DFT results

Within r2SCAN+SOC, a (100) film of La2ScGe2 (about 8 Å thick (on the ordered crystal's own axes), with Ce for the outermost La) is found to have a work function of 2.82 eV.
Al_Au in A15 V3Au (1 out of 8) was studied in DFT-HSE06, where its substitution energy equals -1.52 eV.
Within PET-OMAD-S (machine-learned potential), Cd2MgZn3S6 [No. 6] is found to have a transverse speed of sound in a polycrystal of 2.335 km/s and an elastic Debye temperature of 280.7 K.
Within DFT (LDA), the (100) surface of SrRu2Ge2 [I4/mmm] (8.6 Å film) is found to have a work function of 4.23 eV.
Within PBEsol+U, Co4B6O13 [No. 217] (remark: not the ground state) is found to have a largest spin moment on one atom of 2.771 μB.
Hg_Al in Rh2CuAl [No. 123] (1 out of 8) was studied in PET-OMat-S (machine-learned potential), where its substitution energy equals 3.34 eV.
MgTeMoO6 [P21212] was studied in r2SCAN+rVV10, where its calculated band gap equals 3.32 eV.
Fe_Ti^0 in TiFeNiAl [No. 216] (periodic cell with 32 atoms) was studied in r2SCAN+rVV10, where its density of states within about 0.4 eV of the Fermi level equals 0.440 states/eV per atom, its spin polarisation near the Fermi level equals 44.36 %, its net spin moment of the cell equals 12 μB and its largest spin moment on one atom equals 2.925 μB.
V_P^0 in B6PAs3Sb2 [No. 156] (periodic cell with 48 atoms) was studied in PBEsol+SOC (remark: doubtful: the cell, or its vacuum, may be too small for this result), where its largest spin moment on one atom equals 0.313 μB.
BaIrGe [No. 198] was studied in DFT-PBEsol, where its lowest optical phonon at the zone centre (negative if imaginary) equals 44.77 cm⁻¹.
Within DFT-HSE06, S substituting for N in MnN [I4/mmm] (1 in 16) (remark: doubtful: the result may have an error that comes from the set-up or the analysis) is found to have a net spin moment of the cell of 0.125 μB.
In experiments on undoped GaAs (zincblende, F-43m), the band gap is 1.4 eV. Within r2SCAN0, bromine at the arsenic position in SC16 GaAs (on 1 of 16 sublattice sites) is found to have a calculated widest gap near the Fermi level of 1.267 eV and a calculated gap between filled and empty levels of 1.267 eV.
The (110) surface of La3Pt4Ge2 [C2/m] (8.0 Å film) was studied in BLYP (remark: doubtful: it includes the strain energy of another functional's geometry), where its surface energy equals 0.92 J/m².
Within DFT-PBEsol, Li substituting for Mg (next to 1 Cu, 9 Mg and 2 Y) in Mg11YCu [C2/m] (2.27% Li) (remark: doubtful) is found to have a density of states within about 0.4 eV of the Fermi level of 0.503 states/eV per atom.
a Mg6In2Ga(10-10) slab [No. 189] (t_film = 6.9 Å) was studied in DFT (LDA) (remark: doubtful: the k-mesh, or the interpolation on it, may be too coarse), where its density of states within about 0.2 eV of the Fermi level equals 0.254 states/eV per atom.
The (110) surface of molybdenum phosphide (MoP) [No. 109] (t_film = 4.5 Å) was studied in r2SCAN+SOC, where its work function equals 4.94 eV.
Experiment gives Ti2Rh (I4/mmm) a = 3.06, c = 9.81 Å (MoSi2 type, alloy with 30 at.% Rh). Ti2Rh [No. 139] was studied in DFT-r2SCAN, where its lattice constant a equals 3.052 Å and its lattice constant c equals 9.819 Å.
Within r2SCAN+SOC, Ti4GaGe7 [No. 5] is found to have a density of states within about 0.4 eV of the Fermi level of 0.272 states/eV per atom.
Ir_Pt in CuAu-I-type PtMn (1 out of 16) was studied in DFT-PBEsol (remark: doubtful: the run may have ended in a false, metastable or unconverged electronic or spin state), where its density of states within about 0.4 eV of the Fermi level equals 0.737 states/eV per atom and its largest spin moment on one atom equals 3.465 μB.
Within DFT-HSE06, a NbIrIn(10-10) slab [No. 189] (t_film = 6.7 Å) is found to have a density of states within about 0.2 eV of the Fermi level of 0.571 states/eV per atom.
HfZr2Ti4N7 [No. 160] was studied in PET-MAD-S 1.6 (machine-learned potential), where its formation energy equals -1.94 eV per atom.
a Pt3Cu4Al(11-20) slab [No. 160] (t_film = 6.8 Å) was studied in DFT-r2SCAN, where its density of states within about 0.2 eV of the Fermi level equals 0.619 states/eV per atom.
Within DD-RSH-CAM, V_O^0 in SrScPO [No. 26] (periodic cell with 32 atoms) is found to have a calculated gap between filled and empty levels of 1.690 eV.
The (11-20) surface of AgIn3 [P-6m2] (8.1 Å film) was studied in SCAN+rVV10, where its density of states within about 0.2 eV of the Fermi level equals 0.425 states/eV per atom.
Within r2SCAN+SOC, In_Ge (site 4 of 4) in Sn5Ge7 [No. 115] (1 out of 14) is found to have a density of states within about 0.4 eV of the Fermi level of 0.136 states/eV per atom.
Zn_Cd (site 5 of 5) in Cd8Se3Te5 [No. 8] (1 out of 16) was studied in PET-OMat-S (machine-learned potential), where its substitution energy equals -0.03 eV.
Within DFT-PBEsol, La4As3Se [No. 13] is found to have a density of states within about 0.4 eV of the Fermi level of 0.282 states/eV per atom.
Within r2SCAN-L, Pt_i^0 in Pt5S4Se6 [No. 164] (periodic cell with 60 atoms) is found to have a calculated gap between filled and empty levels of 0.000 eV.
Within DFT-HSE06, Nb_Sc in Mg6LaSc [No. 123] (1 out of 4) is found to have a density of states within about 0.4 eV of the Fermi level of 0.446 states/eV per atom.
Within DFT-HSE06, Ba3O2 [No. 109] (remark: doubtful: the gap is so narrow that the bands may be crossed or inverted) is found to have a calculated smallest direct gap of 0.562 eV.
Experimentally, CaGeO3 (perovskite, Pnma) has a shear modulus of 109 GPa (isotropic aggregate value). Within DFT-PBEsol, cubic calcium metagermanate perovskite [No. 221] is found to have a shear modulus (Hill average) of 126.3 GPa, a Young's modulus (Hill average) of 310.6 GPa, an elastic constant C11 of 342.4 GPa, an elastic constant C12 of 115.8 GPa, an elastic constant C44 of 135.8 GPa and a Poisson's ratio (Hill average) of 0.230.
a UBN(100) slab [No. 63] (t_film = 5.3 Å) was studied in PBEsol+SOC, where its density of states within about 0.2 eV of the Fermi level equals 1.938 states/eV per atom.